Computed values

| formula | space group | case | functional | remark | formation energy [eV] |
|---|---|---|---|---|---|
| AgPd3S4 | P4_2/m | neutral palladium vacancy defect (site 2 of 2), 32-atom cell, chemical potentials of the pure elements | PET-OMat-S (machine-learned potential) | - | 2.09 |
| chalcopyrite ZnGeSb2 | - | neutral antimony vacancy defect, 32-atom cell, chemical potentials of the pure elements | vdW-DF3-opt1 | doubtful: it includes the strain energy of another functional's geometry | 1.54 |
| vacancy-ordered double perovskite rubidium hafnium chloride | Fm-3m | neutral interstitial hafnium, 36-atom cell, chemical potentials of the pure elements | GGA-PBEsol | - | 3.87 |
| Ca2GaAl2 | C2/m | neutral Al vacancy (4-fold site), 30-atom cell, from the pure elements | PBEsol+D3 | doubtful: it includes the strain energy of another functional's geometry | 1.37 |
| SnCd3Te4 | I-42m | neutral cadmium vacancy defect (site 2 of 2), 32-atom cell, chemical potentials of the pure elements | vdW-DF2 | doubtful | 1.02 |
| MoSc2CaO6 | R3 | neutral scandium antisite on the molybdenum site, 40-atom cell, chemical potentials of the pure elements | GGA-PBEsol | - | -5.63 |
| Al3Ga2PAs4 | R3m | neutral aluminum antisite on the phosphorus site, 70-atom cell, chemical potentials of the pure elements | HSE | - | 3.34 |
| InCuPtHf | F-43m | neutral interstitial oxygen, 32-atom cell, chemical potentials of the pure elements | BEEF-vdW | doubtful: it includes the strain energy of another functional's geometry | -0.96 |